Task: estimate the PET-OMAD-S (machine-learned potential) result for MgMoN2 in P63/mmc (+4.5% biaxial strain in the (10-10) plane, other dimensions held).
Answer: energy relative to the unstrained structure 67.07 meV per atom and average in-plane stress (σ_xx + σ_yy)/2 (tensile > 0) 22.47 GPa

Q: What does DFT (r2SCAN) give for Zn4As2IBr in I-4 (+1.6% biaxial strain in the (100) plane)?
A: The energy relative to the unstrained structure is 2.053 meV per atom and the average in-plane stress (σ_xx + σ_yy)/2 (tensile > 0) is 0.772 GPa.